Computed values

Hf2ZrPd (P4/mmm) was studied in DFT (r2SCAN), where its absorption cross section per unit volume of a small sphere in water from 400 to 700 nm equals 17 μm²/μm³ and its absorption cross section per unit volume of a small sphere in water from 700 to 1350 nm equals 4.0 μm²/μm³.
trigonal Ti₃CrGa₂C₂ (P3m1, trigonal) was studied in DFT (r2SCAN) (remark: metallic, and in good metals electrons carry most of the heat), where its B/G ratio equals 1.24, its longitudinal acoustic velocity equals 7.27 km/s, its transverse acoustic velocity equals 4.53 km/s, its Debye velocity equals 4.99 km/s, its θD equals 631 K and its minimum phonon thermal conductivity equals 1.6 W/(m K).
Chevrel phase CeMo₆S₈ was studied in DFT (r2SCAN), where its largest local spin moment inside an integration sphere equals 0.94 Bohr magnetons.
Within DFT (r2SCAN), ScHfRh (P4/nmm) is found to have a mean atomic volume of 18.9 Å^3/atom.